Simulation summary

## amorphous Al2O3 with 7.2 OH per nm², reaction MoCl5 → MoCl4* + Cl* at a full inhibitor layer of iodoethane (bound by EtI + H* → C2H5* + HI; 4.5 per nm²), less one molecule per cell,, 1.11 nm² cell, gas at 10 Pa
transition-state theory on optB88-vdW//r2SCAN+rVV10 results
remark: not checked against measurements; a higher saddle may lie on the way; a product has no bond to the surface, and might desorb; a surface atom is drawn up, over an unknown barrier; an unconfirmed saddle; one patch of a glass that a learned potential made; other bonds change too; the slab has a lower form; with estimated vibrations
log10 k_r (reverse reaction, k_r in s⁻¹) at 400 °C: 2.2

## clean W(110), reaction C2H3O2* → C2H3O* + O* at a full inhibitor layer of acetic acid (bound by AcOH → C2H3O2* + ½ H2; 7.4 per nm²), slab cell with a surface area of 1.48 nm²
transition-state theory on optB88-vdW//r2SCAN+rVV10 results
remark: r2SCAN+rVV10 missed its lab check on layers' densities and losses; the products may lie far above their lowest places
log10 k_r (reverse reaction, k_r in s⁻¹) at 250 °C: 11.7

## clean Mo(110), reaction AcOH → C2H3O* + O* + H* (in which further bonds part too; AcOH = acetic acid), at a gas pressure of 10 Pa, in a 1.12 nm² simulation cell
transition-state theory on rev-vdW-DF2//r2SCAN+rVV10 results
remark: this method missed its lab check on sticking probabilities; other bonds change too
log10 k_r (reverse reaction, k_r in s⁻¹) at 250 °C: -14.6

## clean Ru(0001), reaction H2 → H* + H*, at a gas pressure of 10 Pa, in a 1.01 nm² simulation cell
transition-state theory on rev-vdW-DF2//r2SCAN+rVV10 results
remark: r2SCAN+rVV10 missed its lab check on barriers
log10 k_r (reverse reaction, k_r in s⁻¹) at 250 °C: 7.7
lg of the reactive collision probability at the surface at 250 °C: 0.0

## amorphous HfO2 with 6.7 OH per 100 Å² of surface, reaction O-H* + RuO4 → O-RuO3(OH)*, at a gas pressure of 10 Pa, in a 1.19 nm² simulation cell
transition-state theory on HSE06-D3(BJ)//r2SCAN+rVV10 results
remark: r2SCAN+rVV10 missed its lab check on sticking probabilities; one patch of a glass that a learned potential made
log10 k_r (reverse reaction, k_r in s⁻¹) at 250 °C: 9.8

## β-Si3N4(0001) with 6.0 OH and 6.0 NH per nm², reaction O-H* + HfCl4 → O-HfCl3* + HCl, 1.50 nm² cell, gas at 10 Pa
transition-state theory on rev-vdW-DF2//r2SCAN+rVV10 results
remark: this method missed its lab check on sticking probabilities; a lower path may exist; the slab has a lower form
log10 k_r (reverse reaction, k_r in s⁻¹) at 250 °C: 8.6
lg of the reactive collision probability at the surface at 250 °C: -8.4

## bare Cu(111), reaction CH3O3S* → CH3O2S* + O* at a full inhibitor layer of methanesulfonic acid (bound by MeSO3H → CH3SO3* + ½ H2; 5.4 per nm²), 1.48 nm² cell
transition-state theory on rev-vdW-DF2//r2SCAN+rVV10 results
remark: r2SCAN+rVV10 missed its lab check on layers' densities and losses; other bonds change too; the products may lie far above their lowest places
log10 k_r (reverse reaction, k_r in s⁻¹) at 250 °C: 6.3

## bare TiN(100), reaction TiCl4 → TiCl3* + Cl* at a full inhibitor layer of butanethiol (bound by BuSH → C4H9S* + ½ H2; 5.6 per nm²), 1.78 nm² cell, gas at 10 Pa
transition-state theory on rev-vdW-DF2//r2SCAN+rVV10 results
remark: not checked against measurements; from a constrained structure, not a true saddle; other bonds change too; the inhibitors move aside, over an unknown barrier; the reference layer relaxed to a lower form; the top may be a constrained point on the way into the layer; with estimated vibrations
log10 k_r (reverse reaction, k_r in s⁻¹) at 250 °C: 0.2